Compound & Space group & Functional & Remark & Formation energy referenced to the F-43m phases of CdS and CdSe [meV/atom] \\
\hline
ordered CdSe0.5S0.5 & P-4m2, #115 & SCAN & doubtful: it includes the strain energy of another functional's geometry & 6.021 \\
ordered CdSe0.75S0.25 & P-43m, #215 & PET-OMat-S+D3(BJ) (machine-learned potential) & - & 3.610 \\